Calculated properties

r²SCAN run on RbNaCaH4 [I4mm, #107] finished: density = 1.915 g/cm³, mean distance to the nearest neighbour = 2.313 Å, lattice constant a = 4.385 Å, lattice constant c = 13.76 Å, mean distance from the Na site to its 9 nearest neighbours = 2.965 Å
LDA run on InAl3P2As2 [Cmm2, #35] finished: theoretical smallest direct gap = 1.309 eV